1. the second transition state in the aqueous cleavage of the Si-Ge bond of Si(OH)2F-GeH3 (a cluster model of SiGe) by water, 3 further explicit waters, in pure water, associative path; at this point: Si-Ge breaks: ωB97M-V/SMD//B3LYP-D4 Si-Ge Wiberg bond order (bond to the leaving group) 0.25, IAO-derived charge of the silicon center 1.91 e, IAO atomic charge on the departing Ge atom -0.35 e
2. the first transition state in the aqueous cleavage of the Si-Ge bond of SiH2(GeH3)-GeH3 (a cluster model of SiGe) by OH⁻, no further explicit waters, etchant at 1 mol/L, associative path; at this point: Si-O forms: ωB97M-V/SMD//B3LYP-D4 Si-Ge Wiberg bond order (bond to the leaving group) 1, IAO-derived charge of the silicon center 0.32 e, IAO atomic charge on the departing Ge atom 0.23 e, Si-O Wiberg bond order (forming bond) 0.06
3. transition state 3 along the aqueous-phase H2SO5 oxidation pathway of the Si-Ge bond in cluster SiH(GeH3)(OH)-GeH3, representing SiGe, 3 further explicit waters, etchant at 1 mol/L, its parts already together, multistep oxidation; at this point: Si-O forms, Ge-O forms, Si-Ge breaks, O-O breaks and H transfer: ωB97M-V/SMD//B3LYP-D4 (remark: probably too high, as this functional overestimates saddles with a long O-O bond) Si-Ge Wiberg bond order (bond to the leaving group) 0.72, IAO-derived charge of the silicon center 0.81 e, IAO atomic charge on the departing Ge atom 0.28 e, Si-O Wiberg bond order (forming bond) 0.07